Computed values

| formula | system | method | shortest Sn bond length at the most stable site at the domain wall [Å] | QTAIM (Bader) net charge of Sn at its lowest-energy position at the domain wall [e] | shortest tin bond in the energetically preferred domain [Å] | QTAIM (Bader) net charge of Sn in its favored domain [e] |
|---|---|---|---|---|---|---|
| wurtzite AlN with Sn replacing Al at the 180° domain wall on (11-20) | the armchair inversion boundary, charge +1, one defect per 107 Å² of wall | r2SCAN+rVV10 | 2.03 | 2.05 | 2.03 | 2.05 |